Calculated properties

HgMoNi2 [P4/mmm] by PBEsol -> bulk modulus 188 GPa
CrSnO2 [R-3m, No. 166] by PBEsol -> density of states within about 0.4 eV of the Fermi level 0.178 states/eV per atom, spin polarisation near the Fermi level 29.74 %, largest spin moment on one atom 2.554 μB
Sc2GaAl2N5 [R-3m, No. 166], neutral Sc antisite on the Al site (Sc(Al)), 40 atoms/cell by PBEsol -> theoretical widest gap near the Fermi level 1.056 eV, theoretical gap between filled and empty levels 1.056 eV
2H-vanadium disulfide, 2D form, 1-layer by r2SCAN+rVV10 -> electron affinity 5.80 eV
Yb3Cu4Si4 [C2/m, No. 12], neutral Yb vacancy (V(Yb)) (12-fold site), 33 atoms/cell by HSE06 -> density of states within about 0.4 eV of the Fermi level 0.475 states/eV per atom
RuSn8 [P-62m] by r2SCAN -> lattice constant a 7.946 Å, lattice constant c 4.205 Å, density 7.588 g/cm³, mean distance to the nearest neighbour 2.871 Å, mean distance from Sn to its nearest neighbour 2.880 Å
Nb3Rh [Pm-3n] by PBEsol -> Poisson's ratio (Hill average) 0.315, longitudinal speed of sound in a polycrystal 6.008 km/s, transverse speed of sound in a polycrystal 3.121 km/s, elastic Debye temperature 407.4 K
SrCa3FePtO8 [Amm2] by PBEsol -> density of states within about 0.4 eV of the Fermi level 0.274 states/eV per atom, spin polarisation near the Fermi level -34.85 %, largest spin moment on one atom 2.916 μB